The reaction Si-O + H2O → Si-OH + H-O of one molecule with one Si-O bond in amorphous Si2N2O network (avg. over 3 typical bond sites) was studied in r2SCAN+rVV10 (remark: barely checked against measurements; a learned potential made the glass; probably about 0.2 eV too low, to judge by coupled cluster on molecules; at some sites the attacked bond doesn't fully break), where its TS energy (relative to the isolated molecule and bare glass) equals 2.22 eV.